Simulation summary

crystal & space group & case & functional & remark & formation energy [eV/atom] \\
\hline
AgLiSe & P4/mmm & - & DFT-PBE & - & -0.45 \\
Sc$_2$YN$_3$ & Immm & - & DFT-PBE & - & -1.80 \\
W$_6$PdZn & P4/mmm & - & RPBE & doubtful: it includes the strain energy of another functional's geometry & 0.25 \\
WHf$_4$C$_5$ & R$\bar{3}$m & - & DFT-PBEsol & - & -0.83 \\
Ge2BiAsTe5 & P3m1 & P3m1 order with 30% unlike pairs & DFT-PBE & doubtful: it includes the strain energy of another functional's geometry & -0.09 \\
LuGa$_3$O$_6$ & Cm & - & DFT-r2SCAN & doubtful: it includes the strain energy of another functional's geometry & -2.50 \\
CdMnTe$_2$ & P3m1 & - & PW91 & not the ground state; doubtful: it includes the strain energy of another functional's geometry & -0.23 \\
FeCoB$_2$ & I$\bar{4}$m2 & - & DFT-PBEsol & - & -0.45 \\
Sr$_2$FeB$_6$O$_{12}$ & P$\bar{1}$ & - & PBE+U & - & -2.90 \\
Zr$_2$CO & Fd$\bar{3}$m & - & DFT-PBE & - & -1.83 \\
Mg$_3$SSe$_2$ & I$\bar{4}$m2 & - & DFT-r2SCAN & - & -1.53 \\
NaNbSeS & P$\bar{6}$m2 & - & DFT (LDA) & - & -1.25 \\
NiP2O6 & P-1 & - & DFT-r2SCAN & doubtful: it includes the strain energy of another functional's geometry & -2.00 \\
Nb8CN7 & C2/m & - & PET-OMAD-S (machine-learned potential) & - & -1.26 \\
In$_4$Ga$_2$As$_3$Sb$_3$ & C2 & - & DFT-r2SCAN & - & -0.30 \\
Ga$_2$AlN$_3$ & P3m1 & P3m1 site ordering, fraction of unlike pairs = 33% & r²SCAN+rVV10 & doubtful: it includes the strain energy of another functional's geometry & -1.07 \\